Simulation summary

crystal	space group	system	method	strain energy per atom [meV atom⁻¹]	average in-plane normal stress (+ tensile, − compressive) [GPa]
CdMg7S6Se2	P3m1	+2% biaxial strain in the (0001) plane	SevenNet-0 (machine-learned potential)	5.607	1.794